{"formula": "orthorhombic ordered Hf₀.₅Ti₀.₅O₂", "sg": "Pmmm, no. 47", "case": "+4.5% shear strain between [001] and [100]", "xc": "PET-OMat-S (machine-learned potential)", "energy difference ΔE with respect to the unstrained lattice [meV atom⁻¹]": 7.529, "τ [GPa]": 4.532}
{"formula": "CdI2-type Se₂Sn", "case": "+3% uniaxial strain along [1-100]", "xc": "PBE+D3(BJ)", "energy difference ΔE with respect to the unstrained lattice [meV atom⁻¹]": 5.987, "σ (uniaxial, tension positive) [GPa]": 2.462}
{"formula": "rhombohedral ordered In₀.₅Al₀.₅P", "sg": "R3m, no. 160", "case": "-1.2% uniaxial strain along [11-20]", "xc": "SevenNet-l3i5 (machine-learned potential)", "energy difference ΔE with respect to the unstrained lattice [meV atom⁻¹]": 0.989, "σ (uniaxial, tension positive) [GPa]": -1.121}
{"formula": "orthorhombic AsGaInSb", "sg": "Pmm2, no. 25", "case": "-1.5% uniaxial strain along [010]", "xc": "PBEsol", "energy difference ΔE with respect to the unstrained lattice [meV atom⁻¹]": 1.640, "σ (uniaxial, tension positive) [GPa]": -1.211}
{"formula": "tetragonal Ba₂O₆SnZr", "sg": "P4/mmm, no. 123", "case": "+1.2% biaxial strain in the (110) plane", "xc": "MACE-MPA-0+D3(BJ) (machine-learned potential)", "energy difference ΔE with respect to the unstrained lattice [meV atom⁻¹]": 3.874, "avg. in-plane stress (+ = tension) [GPa]": 3.404}
{"formula": "monoclinic Cd₄SSeTe₂", "sg": "Pm, no. 6", "case": "+3% biaxial strain in the (001) plane, other dimensions held", "xc": "PET-OMat-S (machine-learned potential)", "energy difference ΔE with respect to the unstrained lattice [meV atom⁻¹]": 15.30, "avg. in-plane stress (+ = tension) [GPa]": 2.381}
{"formula": "SiO2", "sg": "C2", "case": "-3% uniaxial strain along [010]", "xc": "PBEsol", "energy difference ΔE with respect to the unstrained lattice [meV atom⁻¹]": 3.353, "σ (uniaxial, tension positive) [GPa]": -1.957}
{"formula": "rhombohedral Al₂InO₆Sc", "sg": "R3, no. 146", "case": "+2% biaxial strain in the (10-10) plane", "xc": "SevenNet-0 (machine-learned potential)", "energy difference ΔE with respect to the unstrained lattice [meV atom⁻¹]": 7.040, "avg. in-plane stress (+ = tension) [GPa]": 5.352}
{"formula": "orthorhombic AuLa", "sg": "Cmcm, no. 63", "case": "+1% biaxial strain in the (001) plane", "xc": "PET-OMat-S (machine-learned potential)", "energy difference ΔE with respect to the unstrained lattice [meV atom⁻¹]": 1.369, "avg. in-plane stress (+ = tension) [GPa]": 0.753}
{"formula": "monoclinic AlGaIn₄P₆", "sg": "Cm, no. 8", "case": "-3% uniaxial strain along [100]", "xc": "PET-MAD-S 1.6 (machine-learned potential)", "energy difference ΔE with respect to the unstrained lattice [meV atom⁻¹]": 4.522, "σ (uniaxial, tension positive) [GPa]": -1.954}
{"formula": "CTlZr₂ MAX phase", "case": "-1.5% biaxial strain in the (11-20) plane", "xc": "PET-OMAD-S (machine-learned potential)", "energy difference ΔE with respect to the unstrained lattice [meV atom⁻¹]": 6.516, "avg. in-plane stress (+ = tension) [GPa]": -3.919}
{"formula": "orthorhombic AlAsGaP", "sg": "Pmm2, no. 25", "case": "-1.6% uniaxial strain along [010]", "xc": "PET-OMAD-S (machine-learned potential)", "energy difference ΔE with respect to the unstrained lattice [meV atom⁻¹]": 1.879, "σ (uniaxial, tension positive) [GPa]": -1.758}
{"formula": "cubic CsPbBr3", "sg": "Pm-3m", "case": "+1.8% shear strain between [001] and [110]", "xc": "CHGNet 0.3.0 (machine-learned potential)", "energy difference ΔE with respect to the unstrained lattice [meV atom⁻¹]": 0.074, "τ [GPa]": 0.029}
{"formula": "monoclinic Al₂N₆Sc₃Y", "sg": "Cm, no. 8", "case": "-0.5% uniaxial strain along [001]", "xc": "PBE", "energy difference ΔE with respect to the unstrained lattice [meV atom⁻¹]": 0.198, "σ (uniaxial, tension positive) [GPa]": -1.006, "hole effective mass mh* harmonically averaged over directions [m₀]": 0.496}
{"formula": "monoclinic GeN₂OSi", "sg": "P2₁, no. 4", "case": "-1.5% biaxial strain in the (100) plane", "xc": "PBE", "energy difference ΔE with respect to the unstrained lattice [meV atom⁻¹]": 4.432, "avg. in-plane stress (+ = tension) [GPa]": -3.471}
{"formula": "orthorhombic O₃PbRb₂", "sg": "Cmcm, no. 63", "case": "+0.8% uniaxial strain along [100]", "xc": "PBEsol", "energy difference ΔE with respect to the unstrained lattice [meV atom⁻¹]": 0.167, "σ (uniaxial, tension positive) [GPa]": 0.456}